The reaction O-H* + O-Hf(OtBu)3* → (O)2Hf(OtBu)2* + tBuOH (later ligand exchange; following O-H* + Hf(OtBu)4 → O-Hf(OtBu)3* + tBuOH; the grafted Hf is bonded to two O of the surface) on hydroxylated monoclinic HfO2(-111), with 2.3 terminal OH and 2.3 bridging OH per nm² (1.31 nm² cell) was studied in ωB97M-V//r2SCAN+rVV10 (remark: r2SCAN+rVV10 missed its lab check on barriers; a higher saddle may lie on the way; a lower path may exist; may be largely strain; the saddle may be that of another motion), where its activation energy barrier (E_a) equals 1.50 eV and its reverse barrier height with respect to the products in their adsorbed state equals 0.25 eV.
The reaction O-Sb(NMe2)2* + H2O → O-Sb(NMe2)(OH)* + HNMe2 (co-reactant's ligand exchange; following O-H* + Sb(NMe2)3 → O-Sb(NMe2)2* + HNMe2; the grafted Sb is bonded to one O of the surface) on α-cristobalite SiO2(101) terminated by 4.9 non-geminal single silanol groups per nm² (slab model with a 1.63 nm² lateral cell) was studied in r2SCAN+rVV10 (remark: the saddle covers only a later part of the step), where its R(Sb-O) in the transition-state geometry, new bond equals 2.24 angstrom, its R(H-O) in the transition-state geometry, new bond equals 1.27 angstrom, its R(H-N) in the transition-state geometry, new bond equals 1.07 angstrom, its TS bond length of the shorter of the two O–H bonds that are cleaved equals 1.13 angstrom, its transition-state interatomic distance of the O–H bond broken in the reaction, larger of two values equals 1.53 angstrom and its R(Sb-N) in the transition-state geometry, bond broken equals 2.23 angstrom.
Within PBEsol ΔSCF on r2SCAN+rVV10 geometries, an F atom (in F5W; bonded to W; accepting an H bond from O; one of 4 alike) of the adsorbed product of the step O-H* + WF6 → O-WF5* + HF on hydroxylated wurtzite ZnO(10-10), with 3.0 terminal OH, 3.0 bridging OH and 3.0 H2O per nm² (coverage 0.75 per nm²) (remark: its lab check passed, but had no case like this; the product may have lower forms; less sure, as electrons probably drifted into a level that the hole pulls down) is found to have a F 1s binding energy (referenced to the vacuum level of the adsorbate-free surface, calibrated to one measured line) of 690.61 eV.
Within r2SCAN+rVV10, an O atom (in HO2; bonded to O, and to Ga of the surface; accepting an H bond from O) of the adsorbed product of the step OH* + H2O2 → OOH* + H2O on (010)-oriented β-Ga2O3 with a hydroxylated surface (terminal OH: 5.8 × 10¹⁴ cm⁻², bridging OH: 5.8 × 10¹⁴ cm⁻²) (θ = 0.73 nm⁻²) (remark: the product may have lower forms) is found to have a d_O-O of 1.46 angstrom, an adsorbate–surface O–Ga bond length of 1.88 angstrom, an accepted H-bond length (H···acceptor, O donor) of 1.97 angstrom and a vertical distance above the highest heavy atom of the adsorbate-free surface of -0.3 angstrom.
A Zn atom (bonded to 4 O; 2.75 Å from the defect) at an O vacancy (charge 0; the missing O was bonded to 1 In, 1 Ga and 2 Zn; nearest metals Zn at 1.6 Å, Zn at 1.7 Å, In at 2.2 Å, Ga at 2.4 Å and Zn at 2.8 Å) in amorphous In-Ga-Zn oxide (In:Ga:Zn = 1:3:6) was studied in LAK on r2SCAN geometries (remark: such values missed their lab check; a learned potential made the glass), where its ⁶⁷Zn C_Q equals 29.2 MHz.
Within DFT (r2SCAN), an O atom (of a hydroxyl; neighbours Ga at 1.88 Å (which has 4 O), In at 2.15 Å (6 O); H at 0.988 Å; 0.99 Å from the defect) at interstitial H (charge +1; as a hydroxyl; nearest metals Ga at 2.4 Å, In at 2.5 Å, Ga at 2.5 Å, Ga at 2.8 Å and Ga at 3.0 Å) in amorphous 2:3:1 indium-gallium-zinc oxide (remark: not checked against measurements; a learned potential made the glass; includes a lasting rearrangement of the glass; without the cell's charged background, about 0.2 eV higher per unit of positive charge; with the core hole its sign may differ) is found to have an initial-state O 1s core-level binding energy shift relative to the O average in the defect-free film of 1.00 eV and an O 1s binding energy shift in the initial-state approximation, relative to the same atom without the defect of 1.14 eV.
Within ωB97M-V/SMD//B3LYP-D4, the F⁻/NH4⁺-driven aqueous cleavage of the Si-O bond in the SiO_xN_y model cluster Si(NH2)(OH)2-OSiH3 (associative reaction path, 1 M etchant as a preformed complex, 3 added explicit waters) (remark: this method missed its lab check) is found to have a G(reactant complex) − G(separated reactants) at 25 °C of 15.3 kJ mol⁻¹, a free energy of the Si–F bond-forming transition state TS1 relative to the isolated reactants at 25 °C of 32.1 kJ mol⁻¹, a ΔG of the adduct intermediate with respect to the separate reactants at 25 °C of 21.7 kJ mol⁻¹, a G(TS2) − G(separated reactants) for the Si–O bond-breaking step at 25 °C of 56.8 kJ mol⁻¹ and a relative Gibbs energy of the post-reaction complex (25 °C, separated reactants as zero) of 1.0 kJ mol⁻¹.
Within DFT (r2SCAN), a vacant scandium site (Va_Sc) in cubic Sc2O3 (6-fold O-coordinated Sc site, mean distance 2.12 Å, total magnetic moment 0 μB for q = -1 and 1 μB for q = -2, metastable configuration for q = -2) (remark: one charge is never the lowest (negative U); this method missed its lab check) is found to have a (-1/-2) thermodynamic transition level above the valence band edge of 1.03 eV and a (-1/-2) thermodynamic transition level below the conduction band edge of 3.41 eV.